Computed values

* hexagonal lanthanum(III) oxide, Si-N pair (Si_La–N_O), charge 0, at a 4-fold site of O, C1 but nearly Cs symmetry, local vibrational mode: the 4th highest of 5, mainly a stretch of O-Si: r2SCAN mode kinetic energy fraction on the defect Si 0.42, mode kinetic energy fraction on O at 1.70 Å from the defect's Si 0.41, kinetic energy distribution (KED) fraction for the more strongly contributing of 2 O atoms located 1.68 Å from the defect Si 0.06, fraction of the mode's kinetic energy on an O atom 1.68 Å from the defect's Si (smaller fraction of 2 such atoms) 0.04, mode kinetic energy fraction on the defect N 0.02, angle between the c axis and the displacement of the defect Si atom 7 deg
* MoSi2 (molybdenum disilicide) (space group I4/mmm, no. 139), freestanding 1.19 nm (101) film, slab of 12 atomic layers cleaved to leave Si 0.99 Å above the underlying Mo plane on each face, upper face carrying an ordered array of 7.4 Cl adatoms per nm²: PBEsol on rescaled r2SCAN geometries (remark: this method missed its lab check on elements' work functions) work function Φ averaged over both faces 4.57 eV
* KTaO3 (space group Pm-3m), cubic perovskite structure, in tension along [100], other stresses relaxed: r2SCAN (remark: past the first instability in r2SCAN) elastic strain energy per atom under a tensile strain of 15% 237.9 meV per atom, elastic strain energy per atom under a tensile strain of 17.5% 300.0 meV per atom, elastic strain energy per atom under a tensile strain of 20% 363.6 meV per atom, elastic strain energy per atom under a tensile strain of 22.5% 427.7 meV per atom, elastic strain energy per atom under a tensile strain of 25% 491.6 meV per atom, elastic strain energy per atom under a tensile strain of 27.5% 554.6 meV per atom
* diffusion of the pair of substitutional P and a vacancy on Si sites along the (011) twin boundary in MnP-type NiSi: PBEsol (remark: not checked against measurements) migration barrier along [100] 1.60 eV, migration barrier along [01-1] 1.60 eV, lowest-direction migration energy relative to bulk 0.03 eV, migration barrier in the easiest direction minus the bulk's, plus the segregation energy -0.29 eV
* amorphous In-Ga-Zn-O (In:Ga:Zn = 1:3:2), O atom (bonded to 3 Ga; 3.00 Å from the defect) at an O vacancy holding one H (charge +1; as H on metal; the missing O was bonded to 2 Ga and 1 Zn; nearest metals Ga at 1.8 Å, Ga at 1.9 Å, Zn at 2.2 Å, Ga at 2.9 Å and Zn at 3.4 Å): LAK on r2SCAN geometries (remark: such values missed their lab check; a learned potential made the glass) C_Q(¹⁷O) 5.47 MHz
* β-gallia, Si atom occupying an O lattice site (Si_O), threefold O site next to two tetrahedral Ga, uncharged, Si moves off the site on relaxation, n_def = 1×10^20 cm⁻³, 300 K, relaxation-time approx.: PBEsol (partly with r2SCAN force constants) + T-matrix and Boltzmann transport (remark: the same calculation in r2SCAN missed its lab check) cut-off frequency below which phonon modes account for 50% of the lattice heat conduction 1.9 THz, phonon mean free path at 50% cumulative thermal conductivity 86 nm
* Ge-doped GaP (F-43m, 7.7×10²⁰ cm⁻³, 3.12% of P sites substituted), periodic dopants in charge state q = 0, undoped lattice parameters from r2SCAN, w/o SOC: TASK on r2SCAN geometries (remark: not checked against measurements) dopant-induced energy shift of the lowest-lying state split from the valence-band edge -0.623 eV, spectral weight of the lowest VBM-derived level 13 %, shift of the second-lowest VBM sublevel (doped − undoped) 0.219 eV, spectral weight w of the second-lowest-lying state split from the VB edge 85 %
* BN (space group F-43m), Si on B's site next to a vacancy of B, charge 0, spin 1, about Cs symmetry, nucleus: B with 4 N at 1.52 to 1.59 Å, 3.06 Å from the atom with the most spin, mean of 2 alike: HSE06 (remark: in a test radical the isotropic part was over 25% off the all-electron value) boron-11 hyperfine tensor eigenvalue closest to zero -3.48 MHz, ¹¹B principal hyperfine component A_2 (intermediate in magnitude) -6.85 MHz, largest-magnitude principal value of the ¹¹B hyperfine tensor -7.71 MHz, core-polarization correction to the ¹¹B Fermi-contact hyperfine coupling 0.47 MHz
* AlN (aluminum nitride), O-B pair (O_N–B_Al), charge 0, spin 1/2, about Cs symmetry, nucleus: Al with 4 N at 1.87 to 1.90 Å, 4.82 Å from the atom with the most spin, mean of 2 alike: PBEsol on HSE06 geometries aluminum-27 nuclear quadrupole coupling eQV_zz/h 2.16 MHz, local spin population from Voronoi analysis 0.005 electrons
* amorphous In-Zn oxide (In:Zn = 1:3), O atom (bonded to 4 Zn; 3.45 Å from the defect) at an O vacancy (charge +2; the missing O was bonded to 1 In and 3 Zn; nearest metals Zn at 2.1 Å, Zn at 2.1 Å, In at 2.5 Å, Zn at 2.8 Å and In at 3.3 Å): HSE06 on r2SCAN geometries (remark: such values missed their lab check; a learned potential made the glass) C_Q(¹⁷O) -1.85 MHz
* YAG (yttrium aluminum garnet), interstitial Li atom (Li_i): HSE06 (remark: a lower state may be missing; this method missed its lab check on levels) emission bandwidth at 300 K for hole capture by a center of charge 0 0.64 eV
* product complex of the vapor-phase ligand redistribution TiH2Cl2 + SiH4 → TiH3Cl + SiH3Cl, 2S+1 = 1: PBE0-D3(BJ)//ωB97X-D3(BJ) (remark: not checked against measurements) relative enthalpy ΔH at 298 K (isolated reactants taken as zero) 70.3 kJ/mol
* a single Zr adatom at an A step (with a square microfacet) of Rh(111): transition-state theory on PBEsol (remark: the same calculation in r2SCAN+rVV10 missed its lab check on barriers) single-path rate of adatom descent at the step via the hopping mechanism at 25 °C 0.0046 s⁻¹, single-path rate of adatom descent at the step via the hopping mechanism at 100 °C 4.0 s⁻¹, single-path rate of adatom descent at the step via the hopping mechanism at 250 °C 8900 s⁻¹, single-path rate of adatom descent at the step via the hopping mechanism at 400 °C 640000 s⁻¹
* As2Se3 (amorphous), reaction Se-Se + H2 → Se-H + H-Se of one molecule with one Se-Se bond, one 2.37 Å Se–Se bond picked for a low transition state, attacked Se bonded to 1 Se and 1 As, leaving Se bonded to 1 Se and 1 As at 86° to the bond: transition-state theory on r2SCAN+rVV10 (remark: not checked against measurements; a learned potential made the glass; other bonds change too; no tunnelling or back reaction) log10(A/s⁻¹) at 900 °C (ZPE term included in A) 11.0
* a-In2O3, O atom (bonded to 4 In; 3.40 Å from the defect) at an O vacancy holding one H (charge +1; as H on metal; the missing O was bonded to 4 In; nearest metals In at 2.3 Å, In at 2.4 Å, In at 2.5 Å, In at 2.5 Å and In at 3.0 Å): r2SCAN (remark: such values missed their lab check; a learned potential made the glass) C_Q(¹⁷O) -1.21 MHz, EFG asymmetry parameter η 0.15
* uncovered (0001) face of cobalt, C atom (bonded to 2 H, C and I) of intact adsorbed EtI, areal coverage of 1.19 per square nanometer: PBEsol ΔSCF on r2SCAN+rVV10 geometries (remark: its lab check passed, but had no case like this; at best metastable, as a reacted form is lower) C 1s core-level binding energy (CLBE, Fermi-level reference, aligned to one measured peak) 284.18 eV
* gaseous H2NCH2CH2NH2, name: ethylenediamine: G0W0@ωB97X-D3(BJ)//ωB97X-D3(BJ) ionisation energy of occupied level 1, counted from the highest, degenerate levels grouped 9.3 eV, ionisation energy of occupied level 2, counted from the highest, degenerate levels grouped 9.9 eV, ionisation energy of occupied level 3, counted from the highest, degenerate levels grouped 12.6 eV, ionisation energy of occupied level 4, counted from the highest, degenerate levels grouped 13.2 eV, ionisation energy of occupied level 5, counted from the highest, degenerate levels grouped 13.7 eV, ionisation energy of occupied level 6, counted from the highest, degenerate levels grouped 15.4 eV
* amorphous In-Ga-Zn oxide (In:Ga:Zn = 1:3:6), Zn atom (bonded to 4 O; 3.26 Å from the defect) at interstitial H (charge -1; as H on metal; nearest metals Zn at 1.7 Å, Zn at 1.7 Å, Zn at 3.1 Å, Zn at 3.1 Å and Zn at 3.3 Å): LAK on r2SCAN geometries (remark: such values missed their lab check; a learned potential made the glass; usually not the lowest form at this charge) zinc-67 quadrupolar coupling C_Q 17.0 MHz
* gas-phase abstraction Rh(acac)(cod) + CH3 → Rh(cyclo[CH2CH2CHCHCH2CHCHCH])(acac) + CH4, acac: acetylacetonate, cod: 1,5-cyclooctadiene: ωB97X-D3(BJ) entropy of reaction at 298 K and 1 bar 8.7 J/(mol K), ZPE correction to ΔH_rxn 2.9 kJ/mol
* ZrSiO4 (zirconium orthosilicate) (space group I41/amd, no. 141), La atom occupying a Zr lattice site (La_Zr), charge state 0, total spin 1/2, approximate point group C1: HSE06 (remark: the defect's images may have set the spin's place) combined contribution of all lanthanum atoms to the net spin magnetisation 0.00 electrons, combined contribution of all oxygen atoms to the net spin magnetisation 1.03 electrons, combined contribution of all silicon atoms to the net spin magnetisation -0.01 electrons, combined contribution of all zirconium atoms to the net spin magnetisation -0.02 electrons
* amorphous In-Ga-Zn oxide (In:Ga:Zn = 3:1:1), In atom (bonded to 5 O; 3.17 Å from the defect) at interstitial H (charge -1; as a hydroxyl; nearest metals Zn at 2.6 Å, In at 2.9 Å, In at 2.9 Å, Ga at 3.0 Å and In at 3.1 Å): HSE06 on r2SCAN geometries (remark: such values missed their lab check, which had only other elements; a learned potential made the glass; it may ionize in a larger cell; metals trap two of the electrons, and in HSE06 such forms are almost never as stable as charge +1) indium-115 quadrupolar coupling C_Q -251 MHz
* gas-phase dissociation Cr(CO)5(NCMe) → Cr(CO)4(NCMe) + CO, NCMe: acetonitrile: PBE0-D3(BJ)//ωB97X-D3(BJ) (remark: not checked against measurements) bond strength (BDE, 0 K) 1.67 eV
* indium zinc oxide (amorphous, 5 In per 1 Zn), In atom (bonded to 5 O; 3.09 Å from the defect) at interstitial H (charge +1; as a hydroxyl; nearest metals Zn at 2.5 Å, Zn at 2.5 Å, In at 2.7 Å, In at 2.7 Å and In at 2.8 Å): r2SCAN (remark: not checked against measurements; a learned potential made the glass; without the cell's charged background, about 0.2 eV higher per unit of positive charge; with the core hole its sign may differ) In 1s binding energy shift without final-state effects, relative to the In average in the defect-free film 0.22 eV, defect-induced initial-state shift in the In 1s binding energy of the same atom -0.06 eV
* indium zinc oxide (amorphous, 1 In per 1 Zn), O atom (neighbours Zn at 1.90 Å (which has 4 O), Zn at 1.98 Å (4 O), Zn at 2.00 Å (4 O), In at 2.13 Å (5 O)), pristine, quenched model 7, 1 eV broadening, energies calibrated against the measured ZnO peak: LAK with a full core hole on r2SCAN geometries (remark: not checked against measurements; a learned potential made the glass) O K-edge σ_abs at peak 1 of 3 0.93 Mb, maximum cross-section σ_max of O K-edge absorption peak 2 of 3 0.99 Mb, peak absorption cross section σ_peak at the oxygen K edge (3rd peak out of 3) 0.43 Mb